DFT results

We ran LAK on r2SCAN geometries on GaAs (F-43m) at a substitutional Cd doping level of 6.9×10²⁰ cm⁻³ (Ga-site dopant fraction x = 3.12%) (periodic neutral impurities, r2SCAN lattice of the undoped host, spin-orbit coupling neglected) (remark: not checked against measurements) and found that its band velocity relative to the undoped band's (corrected for the array's band folding, at the Fermi surface) is 0.97, its spectral weight kept by the unfolded band (at the Fermi surface) is 84 %, its share of the band on Cd (at the Fermi surface) is 4.3 % and its share of the band on the replaced atom before doping (at the Fermi surface) is 0.9 %.
We ran DFT-r2SCAN on GaN:Be (P6_3mc, N_Be = 9.2×10²⁰ cm⁻³, substitutional on 2.08% of the Ga sublattice) (periodic neutral impurities, r2SCAN lattice of the undoped host, spin-orbit coupling neglected) (remark: not checked against measurements) and found that its band velocity relative to the undoped band's (corrected for the array's band folding, at the Fermi surface) is 0.98, its spectral weight kept by the unfolded band (at the Fermi surface) is 94 %, its share of the band on Be (at the Fermi surface) is 0.5 % and its share of the band on the replaced atom before doping (at the Fermi surface) is 0.5 %.
When bulk Si (Fd-3m) containing C_Si defects at a site fraction of 1.56% (7.7×10²⁰ cm⁻³) (periodic neutral impurities, r2SCAN lattice of the undoped host, spin-orbit coupling neglected) is calculated with HSE06 on r2SCAN geometries (remark: not checked against measurements), the band velocity relative to the undoped band's (corrected for the array's band folding, conduction band, at the level that one electron per dopant would reach) is 0.96, the spectral weight kept by the unfolded band (conduction band, at the level that one electron per dopant would reach) is 90 %, the share of the band on C (conduction band, at the level that one electron per dopant would reach) is 2.3 % and the share of the band on the replaced atom before doping (conduction band, at the level that one electron per dopant would reach) is 1.6 %.
When ZnO:Sb (P6_3mc, N_Sb = 5.9×10²⁰ cm⁻³, substitutional on 1.39% of the Zn sublattice) (ordered neutral dopants, r2SCAN lattice parameters of the pristine host, site symmetry 3m, spin-orbit coupling neglected) is calculated with LAK on r2SCAN geometries (remark: not checked against measurements; another form is close in energy, and other methods may prefer it), the band velocity relative to the undoped band's (corrected for the array's band folding, at the Fermi surface) is 0.92, the spectral weight kept by the unfolded band (at the Fermi surface) is 86 %, the share of the band on Sb (at the Fermi surface) is 3.1 % and the share of the band on the replaced atom before doping (at the Fermi surface) is 0.7 %.
We ran TASK on r2SCAN geometries on ZnO (P63mc) with Ga on 2.08% of the Zn sites (8.8×10²⁰ cm⁻³) (periodic array of neutral dopants, at the undoped r2SCAN lattice, no spin-orbit coupling) (remark: not checked against measurements) and found that its band velocity relative to the undoped band's (corrected for the array's band folding, at the Fermi surface) is 1, its spectral weight kept by the unfolded band (at the Fermi surface) is 99 %, its share of the band on Ga (at the Fermi surface) is 1.9 % and its share of the band on the replaced atom before doping (at the Fermi surface) is 1.0 %.
When Sb-doped 4H-SiC (P6₃mc, 1.0×10²¹ cm⁻³, 2.08% of C sites substituted) (periodic supercell, dopant charge state q = 0, h site next to 4 Si, undoped r2SCAN cell parameters, site point group 3m, SOC not included) is calculated with DFT-r2SCAN (remark: not checked against measurements; another form is close in energy, and other methods may prefer it), the band velocity relative to the undoped band's (corrected for the array's band folding, at the Fermi surface) is 0.99, the spectral weight kept by the unfolded band (at the Fermi surface) is 92 %, the share of the band on Sb (at the Fermi surface) is 4.2 % and the share of the band on the replaced atom before doping (at the Fermi surface) is 0.4 %.
When the P63mc phase of ZnO incorporating 2.6×10²¹ In atoms per cm³ in place of 6.25% of its Zn atoms (periodic neutral impurities, r2SCAN lattice of the undoped host, spin-orbit coupling neglected) is calculated with LAK on r2SCAN geometries (remark: not checked against measurements), the band velocity relative to the undoped band's (corrected for the array's band folding, at the Fermi surface) is 0.96, the spectral weight kept by the unfolded band (at the Fermi surface) is 88 %, the share of the band on In (at the Fermi surface) is 16 % and the share of the band on the replaced atom before doping (at the Fermi surface) is 2.7 %.
We ran TASK on r2SCAN geometries on the β polymorph of Ga2O3 (C2/m) with 9.5×10²⁰ hydrogen atoms per cm³ in place of 1.67% of its oxygen atoms (periodic neutral impurity centers of C_s symmetry, first shell of 3 Ga with 1 in tetrahedral coordination, pristine r2SCAN lattice vectors, non-SOC calculation) (remark: not checked against measurements; another form is close in energy, and other methods may prefer it) and found that its band velocity relative to the undoped band's (corrected for the array's band folding, at the Fermi surface) is 0.78, its spectral weight kept by the unfolded band (at the Fermi surface) is 78 %, its share of the band on H (at the Fermi surface) is 0.5 % and its share of the band on the replaced atom before doping (at the Fermi surface) is 0.8 %.
We ran DFT-r2SCAN on InGaZnO4 in the R3m structure with 11.1% Ge occupancy of the Zn positions (dopant density 1.4×10²¹ cm⁻³) (Ga/Zn layer-ordered crystal, periodic neutral dopants, pristine r2SCAN cell, no SOC) (remark: not checked against measurements) and found that its band velocity relative to the undoped band's (corrected for the array's band folding, at the Fermi surface) is 1.05, its spectral weight kept by the unfolded band (at the Fermi surface) is 93 %, its share of the band on Ge (at the Fermi surface) is 2.8 % and its share of the band on the replaced atom before doping (at the Fermi surface) is 1.1 %.
We ran DFT-r2SCAN on GaAs (F-43m) at a substitutional Be doping level of 3.4×10²⁰ cm⁻³ (Ga-site dopant fraction x = 1.56%) (periodic neutral impurities, r2SCAN lattice of the undoped host, spin-orbit coupling neglected) (remark: not checked against measurements) and found that its band velocity relative to the undoped band's (corrected for the array's band folding, at the Fermi surface) is 0.99, its spectral weight kept by the unfolded band (at the Fermi surface) is 99 %, its share of the band on Be (at the Fermi surface) is 0.4 % and its share of the band on the replaced atom before doping (at the Fermi surface) is 0.4 %.
When In2O3 (Ia-3) doped on In sites at an atomic ratio Mo/(Mo + In) = 6.25% (1.9×10²¹ cm⁻³) (neutral dopants periodically arranged on sites of symmetry -3 with 6-fold oxygen coordination, undoped lattice constants from r2SCAN, SOC omitted) is calculated with HSE06 on r2SCAN geometries (remark: not checked against measurements; another form is close in energy, and other methods may prefer it), the band velocity relative to the undoped band's (corrected for the array's band folding, conduction band, at the level that one electron per dopant would reach) is 0.97, the spectral weight kept by the unfolded band (conduction band, at the level that one electron per dopant would reach) is 95 %, the share of the band on Mo (conduction band, at the level that one electron per dopant would reach) is 1.9 % and the share of the band on the replaced atom before doping (conduction band, at the level that one electron per dopant would reach) is 3.4 %.
We ran TASK on r2SCAN geometries on cubic SiC (3C, F-43m) doped with 7.6×10²⁰ cm⁻³ Ga (1.56% of the C sites) (periodic neutral impurities, r2SCAN lattice of the undoped host, spin-orbit coupling neglected) (remark: not checked against measurements) and found that its band velocity relative to the undoped band's (corrected for the array's band folding, valence band, at the level that one hole per dopant would reach) is 0.87, its spectral weight kept by the unfolded band (valence band, at the level that one hole per dopant would reach) is 78 %, its share of the band on Ga (valence band, at the level that one hole per dopant would reach) is 0.9 % and its share of the band on the replaced atom before doping (valence band, at the level that one hole per dopant would reach) is 1.1 %.